Task: estimate the PBEsol + spin-orbit coupling result for Cu3Au-type ZrPt₃.
Answer: median phonon energy weighted by contribution to the resistivity at 77 K 13 meV

Task: estimate the DFT-r2SCAN result for Zn3BeSe4 [I-42m] (at 600 K).
Answer: phononic part of the thermal conductivity for heat flow along the crystallographic a axis 6.9 W m-1 K-1, κL,b 6.9 W m-1 K-1 and c-axis lattice thermal conductivity 6.6 W m-1 K-1

Task: estimate the DFT-r2SCAN result for orthorhombic SrAl₂O₄ (strontium aluminate) [Ama2, #40].
Answer: maximum clamped-ion Pockels coefficient 0.29 pm/V

Task: estimate the r2SCAN + spin-orbit coupling result for p-type transport in monoclinic CuZnGaSe₃ [Cm, #8] (remark: The undoped crystal's own electrons and holes change the coefficient by 10 μV/K or more up to 10¹⁸ per cm³ at 600 K and up to 10¹⁹ at 900 K, and the second set's often at heavier doping and lower temperature too. Those values, of which some even have their sign reversed, hang on the gap, and on giving electrons and holes the same relaxation time. r2SCAN usually makes a gap too narrow. HSE06 gives these bands a gap of 1.17 eV).
Answer: Seebeck coefficient S at T = 900 K and doping concentration 1e+18 cm⁻³ -123 μV K⁻¹, Seebeck coefficient S at T = 900 K and doping concentration 1e+19 cm⁻³ 252 μV K⁻¹, Seebeck coefficient S at T = 900 K and doping concentration 1e+20 cm⁻³ 271 μV K⁻¹ and Seebeck coefficient S at T = 900 K and doping concentration 1e+21 cm⁻³ 99 μV K⁻¹

Q: What does HSE06 + spin-orbit coupling give for conduction electrons in double half-Heusler Ti₂Ni₂InSb?
A: The Seebeck coefficient S at T = 300 K and doping concentration 1e+18 cm⁻³ is -551 μV K⁻¹, the Seebeck coefficient S at T = 300 K and doping concentration 1e+19 cm⁻³ is -356 μV K⁻¹, the Seebeck coefficient S at T = 300 K and doping concentration 1e+20 cm⁻³ is -174 μV K⁻¹ and the Seebeck coefficient S at T = 300 K and doping concentration 1e+21 cm⁻³ is -44 μV K⁻¹.

Task: estimate the r2SCAN+U+rVV10 and HSE06 result for trigonal Na₃MoCl₆ (sodium hexachloromolybdate(III)) [P3̄1c, #163].
Answer: ν of the strongest IR band 287 cm⁻¹, infrared intensity IIR of the strongest IR-active phonon 453 km/mol, sum of IR intensities 1273 km/mol and ωLO,max 325 cm⁻¹

Q: What does DFT-r2SCAN give for thiospinel CuZr₂S₄?
A: The plasma frequency ωp is 3.2 eV, the rms electron speed at EF is 0.45 ×10⁶ m/s, the N(EF) for both spins is 0.39 per eV per atom, the electron-phonon coupling parameter λep is 0.49, the λtr is 0.58 and the energy below which phonons contribute 50% of the transport coupling constant λtr is 16 meV.

Q: What does r2SCAN+U give for rhombohedral CaCoF₆ [R3̄, #148] (at a temperature of 300 K)?
A: The κ_lat is 1.7 W m-1 K-1, the κL (isotopically pure) is 1.7 W m-1 K-1, the lattice thermal conductivity including grain-boundary scattering (100 nm grains) is 1.5 W m-1 K-1, the lattice heat diffusivity is 0.68 mm²/s, the volumetric specific heat at constant volume is 2.56 MJ/(m³ K) and the heat-capacity-weighted phonon–phonon linewidth in per cent of frequency is 6.2.

Task: estimate the r2SCAN + spin-orbit coupling result for p-type transport in monoclinic TeSe₂O₆ [P2₁/c, #14].
Answer: maximum power factor per unit relaxation time (PF/τ) at 300 K 12 ×10¹⁰ W/(m K² s), maximum power factor per unit relaxation time (PF/τ) at 600 K 28 ×10¹⁰ W/(m K² s) and maximum power factor per unit relaxation time (PF/τ) at 900 K 41 ×10¹⁰ W/(m K² s)

Q: What does r2SCAN + spin-orbit coupling give for p-type transport in tetragonal CuScOSe [P4/nmm, #129]?
A: The Seebeck coefficient S at T = 600 K and doping concentration 1e+18 cm⁻³ is 713 μV K⁻¹, the Seebeck coefficient S at T = 600 K and doping concentration 1e+19 cm⁻³ is 515 μV K⁻¹, the Seebeck coefficient S at T = 600 K and doping concentration 1e+20 cm⁻³ is 320 μV K⁻¹ and the Seebeck coefficient S at T = 600 K and doping concentration 1e+21 cm⁻³ is 139 μV K⁻¹.

Task: estimate the r2SCAN+rVV10 result for NiGeSe3 [C2/m] (at 300 K).
Answer: lattice thermal conductivity along the a axis within a single 100 nm grain 0.65 W m-1 K-1, grain-interior phonon thermal conductivity parallel to b at 100 nm grain size 15 W m-1 K-1 and lattice contribution to the thermal conductivity along c within one grain of size 100 nm 0.69 W m-1 K-1

Q: What does DFT-r2SCAN give for tetragonal Zr₂TiO₆ [P4₂/mnm, #136] (at a temperature of 300 K)?
A: The phononic part of the thermal conductivity for heat flow along the crystallographic a axis is 4.4 W m-1 K-1, the κL,b is 4.4 W m-1 K-1 and the c-axis lattice thermal conductivity is 5.0 W m-1 K-1.

Task: estimate the r2SCAN + spin-orbit coupling result for p-type transport in tetragonal MgBeSn₂As₄ [I4̄, #82] (remark: The undoped crystal's own electrons and holes change the coefficient by 10 μV/K or more up to 10¹⁸ per cm³ at 900 K, and the second set's often at heavier doping and lower temperature too. Those values hang on the gap, and on giving electrons and holes the same relaxation time. r2SCAN usually makes a gap too narrow. HSE06 gives these bands a gap of 1.20 eV).
Answer: maximum power factor per unit relaxation time (PF/τ) at 300 K 8.4 ×10¹⁰ W/(m K² s), maximum power factor per unit relaxation time (PF/τ) at 600 K 31 ×10¹⁰ W/(m K² s) and maximum power factor per unit relaxation time (PF/τ) at 900 K 59 ×10¹⁰ W/(m K² s)

Q: What does r2SCAN+rVV10 give for monoclinic Ba₂Se₃ [C2/m, #12]?
A: The F_vib(50 K) is 17 meV per atom, the F_vib(100 K) is 9 meV per atom, the F_vib(200 K) is -22 meV per atom, the F_vib(298 K) is -65 meV per atom, the F_vib(600 K) is -241 meV per atom and the F_vib(1000 K) is -535 meV per atom.

Q: What does HSE06 + spin-orbit coupling give for monoclinic LaP₅ (lanthanum pentaphosphide) [P2₁/m, #11]?
A: The intrinsic Seebeck coefficient at 300 K is -5 μV K⁻¹, the intrinsic Seebeck coefficient at 600 K is -55 μV K⁻¹ and the intrinsic Seebeck coefficient at 900 K is -57 μV K⁻¹.

Q: What does DFT-r2SCAN give for CaMg2Au [Cmcm]?
A: The root mean square displacement (RMSD) of Au along the crystallographic a axis at 298 K is 0.098 Å, the rms displacement of Au along the b axis at 298 K is 0.109 Å and the u_rms,∥c(Au, 298 K) is 0.103 Å.